First-principles data

formula; symmetry; theory; DOS at EF [per eV per atom]
Co3Al2Si3; P-1; r2SCAN meta-GGA; 0.28
Zn2Ga10Sn; Fmmm; r2SCAN meta-GGA; 0.37
Sc2CuAl9; P4/mmm; r2SCAN meta-GGA; 0.33
Nb2NiGa3; P63/mmc; r2SCAN meta-GGA; 0.30
Y3AgIn2; P-3m1; r2SCAN meta-GGA; 0.62
Li2Sn; Cmcm; r2SCAN meta-GGA; 0.16
YRhBi; F-43m; r2SCAN meta-GGA; 0.95
Nb3WMo; C2/m; r2SCAN meta-GGA; 0.73